When K3 S2 Se1 in P31m is calculated with DD-RSH-CAM with spin-orbit coupling, the calculated electronic band gap is 3.5 eV.

We ran r2SCAN on Ge1 P4 Sr2 in I-42d and found that its optical dielectric constant calculated with r2SCAN is 8.89.